| formula | symmetry | case | functional | remark | electron work function [eV] |
|---|---|---|---|---|---|
| Co3PdNi6 | P21/m | (010) surface, 7.0 Å film | AM05 | - | 4.5 |
| MgV2Rh3 | P4/mmm | (101) surface, 10.9 Å film | SG4 | - | 4.1 |
| (10-11) Ba2Sr7 surface | P-3m1 | 10.5 Å thick film | TASK | - | 2.2 |
| (1 1 1) AuCu3-type YPd3 surface | - | 9.4 Å thick film | MS1 | - | 4.0 |
| (0 1 0) Sc3Ta2NbC6 surface | C2/m | 14.3 Å thick film | HSE06 hybrid DFT | - | 3.8 |
| Ti3MoNi2 | P4/mmm | (110) surface, 8.7 Å film | r2SCAN meta-GGA | - | 4.3 |
| TaSn2S4Se2 | Cm | 2D sheet, 2L | vdW-DF-cx | doubtful | 5.5 |
| Ti2Ni | I4/mcm | (101) surface, 13.2 Å film | HSE06 hybrid DFT | - | 3.7 |
| (1 0 0) BaPt3As surface | Cmcm | 12.7 Å thick film | GGA-PBEsol | - | 3.9 |
| (0 0 1) ScAlGe surface | I4/mmm | 13.7 Å thick film | r2SCAN+rVV10 | - | 3.5 |
| TiCoGa2 | - | film, in (001) orientation,, roughly 9 angstroms thick, using the ordered phase's crystallographic axes, outermost gallium atoms replaced by silicon | GGA-PBEsol | - | 4.6 |
| Mg2LaAs2 | - | film, in (10-11) orientation,, roughly 10 angstroms thick, using the ordered phase's crystallographic axes, outermost arsenic atoms replaced by bismuth | r2SCAN-L | - | 4.3 |
| (0 1 0) TaPt5 surface | C2/m | 7.8 Å thick film | r2SCAN+SOC | - | 5.2 |
| (1 1 0) PtCu2Al surface | F-43m | 4.2 Å thick film | WC | - | 4.8 |
| Mg3Ga | - | film, in (111) orientation,, about 12 Å thick, with indium in place of the outermost gallium | r2SCAN meta-GGA | - | 3.8 |
| YFe6Si6 | P6/mmm | (10-11) surface, 7.4 Å film | GGA-PBEsol | - | 4.8 |